DFT results

In2AgNi2Co3 (R3m) / r²SCAN+rVV10 (remark: doubtful: it includes the strain energy of another functional's geometry) / ΔH_f: 0.21 eV per atom
Ge2Cu3ZnO6 (P4mm) / HSE06 (remark: doubtful: it includes the strain energy of another functional's geometry) / ΔH_f: -0.71 eV per atom
CdTe2O5 (C2/c) / MS1 / ΔH_f: -1.13 eV per atom
ordered Cd0.5Mg0.5O (I-42d) / PBEsol / ΔH_f: -1.83 eV per atom
Ga2Zn2La3 (C2/m) / PBEsol / ΔH_f: -0.47 eV per atom
B20 RuGe / MS1 / ΔH_f: -0.37 eV per atom
ZnCd4S3Te2 (Cm) / MACE-MPA-0 (machine-learned potential) / ΔH_f: -0.58 eV per atom
Fe5Si2Ge (I4/mmm) / SevenNet-0 (machine-learned potential) / ΔH_f: -0.29 eV per atom